DFT results

Pt5ZnAl2 (space group Cmmm), (221) surface
functional: RPBE
adsorption energy of CO by RPBE: -1.44 eV
adsorption energy of COOH by RPBE: -1.14 eV
adsorption energy of CO less that of COOH by RPBE: -0.30 eV

hexagonal C2GaHf3(0001) surface (space group P63/mmc, no. 194)
functional: RPBE
adsorption energy of CO by RPBE: -2.539 eV

rhombohedral In3Te4(0001) surface (space group R-3m, no. 166)
functional: RPBE
adsorption energy of CO by RPBE: -0.01 eV
adsorption energy of CO less that of COOH by RPBE: -0.72 eV

full-Heusler Fe2TaAl (space group Fm-3m), (110) surface, slab: large
functional: RPBE
adsorption energy of CO by RPBE: -2.19 eV

tetragonal KPtSn3 (space group I4mm, no. 107)
functional: RPBE
remark: −0.95 eV and −1.08 eV on other faces
adsorption energy of CO by RPBE: -0.78 eV

tetragonal Ge2Rh2Y(103) surface (space group I4/mmm, no. 139), slab: large
functional: RPBE
adsorption energy of CO by RPBE: -1.257 eV

tetragonal Au3Pd(112) surface (space group I4/mmm, no. 139)
functional: RPBE
adsorption energy of CO by RPBE: -0.91 eV
adsorption energy of COOH by RPBE: -0.16 eV
adsorption energy of CO less that of COOH by RPBE: -0.75 eV

orthorhombic NbPV2(130) surface (space group Cmcm, no. 63)
functional: RPBE
adsorption energy of CO by RPBE: -2.70 eV